Calculated properties

Formula	Symmetry	Case	Method	Remark	Result
monoclinic Cr2TiTe2Se2	P21/m, #11	(2,2) superlattice	vdW-DF2	-	total magnetic moment per atom 1.09 μB per atom
hexagonal WAl5	P6322, #182	-	mBEEF	-	mean atomic volume 14.9 Å³/atom
tetragonal MnRhZn2	P4/mmm, #123	-	MACE-MPA-0 (machine-learned potential)	-	formation enthalpy -0.24 eV per atom
orthorhombic Sr2Y2CuAgSeSTe4	Amm2, #38	(1,1) superlattice	hybrid DFT (HSE06)	-	calculated band gap 1.54 eV
orthorhombic MgIrRuCoC	Pmm2, #25	(2,2) superlattice	DFT (PBEsol)	-	calculated band gap 0.00 eV
orthorhombic IrIn2Sn2	Aea2, #41	(1,1) superlattice	DFT (PBEsol)	-	mass density 9.497 g cm⁻³; average nearest-neighbour interatomic distance 2.716 angstrom; lattice parameter along the a axis 6.209 angstrom; lattice parameter b 6.182 angstrom; lattice constant c 12.01 angstrom; average nearest-neighbor distance around Sn (CN = 9) 3.072 angstrom
Cd2ScN	R-3m	-	hybrid DFT (HSE06)	-	mean atomic volume 18.7 Å³/atom
orthorhombic Ag2SiTeSe2	Cmc21, #36	-	DFT (PBEsol)	doubtful	hole eff. mass (directional harmonic avg.) 0.526 m_e